Calculated properties

formula  symmetry  method  result
Li3CuAt4  I-42m, No. 121  r²SCAN+rVV10  m_h* (ab plane) 2.2 m0; m_h* along c 2.5 m0
K2Hf2O5  Pnna, No. 52  r²SCAN  m*_h,a 2.1 m0; m_h* along c 26 m0; effective mass of holes in the b direction 42 m0
InNbO4  C2/m  r²SCAN  effective mass of holes in the b direction 1.4 m0; effective hole mass along a direction tilted 26° from the c axis 5.7 m0; valence-band hole effective mass at an angle of 26° to the reciprocal axis a* 11 m0
Rb2TlZnCl5  I4/mcm, No. 140  r²SCAN+rVV10  m_h* (ab plane) 20 m0; m_h* along c 0.51 m0